First-principles data

Q: What does PBEsol on HSE06 geometries give for the (Ba_Hf + S_O) complex in m-hafnium dioxide (charge +1, spin 1/2, on the O site with 3 Hf at a mean 2.08 Å, about C1 symmetry, nucleus: S with 2 O at 1.66 to 2.02 Å, 3 Hf at 2.48 to 3.21 Å and 1 Ba at 2.84 Å, part of the defect and with the most spin) (remark: this charge is never the stable one)?
A: The site spin magnetisation (Voronoi-cell integration) is 0.450 electrons.

Q: What does PBEsol on HSE06 geometries give for the Fe_Si defect in zinc blende carborundum (3C polytype, charge +2, spin 1, about Td symmetry, nucleus: Fe with 4 C at 1.91 Å, part of the defect and with the most spin) (remark: may be spin-contaminated)?
A: The site spin magnetisation (Voronoi-cell integration) is 1.703 electrons.